crystal  space group  system  functional  remark  highest phonon wavenumber at q = 0 (without LO–TO splitting) [1/cm]
Pt₂FeCo  Imm2  -  GGA-PBEsol  without LO-TO splitting  289
PtCoAl  P6₃/mmc  -  r2SCAN meta-GGA  doubtful; without LO-TO splitting  366
Al5PtPd2  I4/mmm  -  PET-OMat-S (machine-learned potential)  without LO-TO splitting  346
IrGa₂Al₆  P6̄2m  -  GGA-PBEsol  without LO-TO splitting  328
Ge₇Si  P4̄m2  -  rev-vdW-DF2  without LO-TO splitting  369
Ni₄PdAgIn₆  P2/m  -  PET-OMat-S (machine-learned potential)  without LO-TO splitting  238
C₁₂H₁₂CrO₆  R3  at a pressure of 1 GPa  rVV10  without LO-TO splitting  3166
In₃Se₂S  P3m1  -  PET-OMat-S+D3(BJ) (machine-learned potential)  without LO-TO splitting  268